Simulation summary

YPd$_{4}$Zn$_{3}$ [R$\bar{3}$m, #166] was studied in r2SCAN, where its plasma frequency equals 5.67 eV, its rms Fermi velocity equals 6.93 ×10⁵ m/s, its resistivity times mean free path equals 11.1 ×10⁻¹⁶ Ω m², its lowest plasma frequency equals 4.34 eV, its highest plasma frequency equals 6.24 eV and its resistivity times mean free path along best axis equals 9.37 ×10⁻¹⁶ Ω m².

Within r2SCAN, Sc$_{2}$AgZn$_{3}$ [Fmmm, #69] is found to have a plasma frequency of 4.70 eV, a rms Fermi velocity of 5.46 ×10⁵ m/s, a resistivity times mean free path of 12.8 ×10⁻¹⁶ Ω m², a lowest plasma frequency of 3.86 eV, a highest plasma frequency of 5.99 eV and a resistivity times mean free path along best axis of 8.29 ×10⁻¹⁶ Ω m².

Within r2SCAN, Nb$_{2}$Ni$_{3}$Ga [P6$_{3}$/mmc, #194] is found to have a plasma frequency of 3.23 eV, a rms Fermi velocity of 2.39 ×10⁵ m/s, a resistivity times mean free path of 12.9 ×10⁻¹⁶ Ω m², a lowest plasma frequency of 3.13 eV, a highest plasma frequency of 3.42 eV and a resistivity times mean free path along best axis of 11.6 ×10⁻¹⁶ Ω m².

Y$_{3}$Mg$_{2}$RhIr$_{2}$Zn [Amm2, #38] was studied in r2SCAN, where its plasma frequency equals 3.44 eV, its rms Fermi velocity equals 4.34 ×10⁵ m/s, its resistivity times mean free path equals 19.7 ×10⁻¹⁶ Ω m², its lowest plasma frequency equals 3.16 eV, its highest plasma frequency equals 3.60 eV and its resistivity times mean free path along best axis equals 16.9 ×10⁻¹⁶ Ω m².

LaMg$_{3}$Pd$_{2}$ [P6/mmm, #191] was studied in r2SCAN, where its plasma frequency equals 4.28 eV, its rms Fermi velocity equals 5.43 ×10⁵ m/s, its resistivity times mean free path equals 16.0 ×10⁻¹⁶ Ω m², its lowest plasma frequency equals 3.44 eV, its highest plasma frequency equals 5.60 eV and its resistivity times mean free path along best axis equals 10.6 ×10⁻¹⁶ Ω m².

TaCo$_{2}$B [P2$_{1}$/c, #14] was studied in r2SCAN, where its plasma frequency equals 1.02 eV, its rms Fermi velocity equals 1.16 ×10⁵ m/s, its resistivity times mean free path equals 59.6 ×10⁻¹⁶ Ω m², its lowest plasma frequency equals 0.94 eV, its highest plasma frequency equals 1.07 eV and its resistivity times mean free path along best axis equals 54.0 ×10⁻¹⁶ Ω m².

Within r2SCAN, Y$_{2}$MgAl [Fm$\bar{3}$m, #225] is found to have a plasma frequency of 3.07 eV, a rms Fermi velocity of 4.04 ×10⁵ m/s and a resistivity times mean free path of 21.8 ×10⁻¹⁶ Ω m².

Within r2SCAN, FeCo7Ni2 [P-1] is found to have a plasma frequency of 6.25 eV, a rms Fermi velocity of 4.35 ×10⁵ m/s, a resistivity times mean free path of 8.58 ×10⁻¹⁶ Ω m², a lowest plasma frequency of 6.07 eV, a highest plasma frequency of 6.38 eV and a resistivity times mean free path along best axis of 7.86 ×10⁻¹⁶ Ω m².

Within r2SCAN, Y4Ga2Ge5 [P2/m] is found to have a plasma frequency of 3.82 eV, a rms Fermi velocity of 6.84 ×10⁵ m/s, a resistivity times mean free path of 24.7 ×10⁻¹⁶ Ω m², a lowest plasma frequency of 3.10 eV, a highest plasma frequency of 4.79 eV and a resistivity times mean free path along best axis of 17.8 ×10⁻¹⁶ Ω m².

MgNi$_{15}$Al$_{4}$ [P4/mmm, #123] was studied in r2SCAN, where its plasma frequency equals 3.90 eV, its rms Fermi velocity equals 3.62 ×10⁵ m/s, its resistivity times mean free path equals 13.1 ×10⁻¹⁶ Ω m², its lowest plasma frequency equals 3.36 eV, its highest plasma frequency equals 4.14 eV and its resistivity times mean free path along best axis equals 11.5 ×10⁻¹⁶ Ω m².

Y4RuTe3 [Cmmm] was studied in r²SCAN+rVV10, where its plasma frequency equals 2.84 eV, its rms Fermi velocity equals 3.77 ×10⁵ m/s, its resistivity times mean free path equals 24.7 ×10⁻¹⁶ Ω m², its lowest plasma frequency equals 2.15 eV, its highest plasma frequency equals 3.35 eV and its resistivity times mean free path along best axis equals 19.1 ×10⁻¹⁶ Ω m².

Within r2SCAN, TiCuAgZn [F$\bar{4}$3m, #216] is found to have a plasma frequency of 4.08 eV, a rms Fermi velocity of 4.63 ×10⁵ m/s and a resistivity times mean free path of 14.1 ×10⁻¹⁶ Ω m².

Within r2SCAN, MgAuAl [Pnma, #62] is found to have a plasma frequency of 5.75 eV, a rms Fermi velocity of 8.58 ×10⁵ m/s, a resistivity times mean free path of 13.7 ×10⁻¹⁶ Ω m², a lowest plasma frequency of 5.34 eV, a highest plasma frequency of 6.11 eV and a resistivity times mean free path along best axis of 11.8 ×10⁻¹⁶ Ω m².

Within r2SCAN, VFeNiAl [F$\bar{4}$3m, #216] is found to have a plasma frequency of 1.00 eV, a rms Fermi velocity of 1.53 ×10⁵ m/s, a resistivity times mean free path of 78.2 ×10⁻¹⁶ Ω m² and a spin polarisation of current of 100 %.

TmPdAl [Pnma, #62] was studied in r2SCAN, where its plasma frequency equals 3.76 eV, its rms Fermi velocity equals 5.15 ×10⁵ m/s, its resistivity times mean free path equals 19.0 ×10⁻¹⁶ Ω m², its lowest plasma frequency equals 2.97 eV, its highest plasma frequency equals 4.30 eV and its resistivity times mean free path along best axis equals 15.0 ×10⁻¹⁶ Ω m².

MnSbSe$_{4}$ [P2/m, #10] was studied in r²SCAN+rVV10, where its plasma frequency equals 2.63 eV, its rms Fermi velocity equals 4.18 ×10⁵ m/s, its resistivity times mean free path equals 32.6 ×10⁻¹⁶ Ω m², its lowest plasma frequency equals 1.98 eV, its highest plasma frequency equals 3.34 eV and its resistivity times mean free path along best axis equals 22.2 ×10⁻¹⁶ Ω m².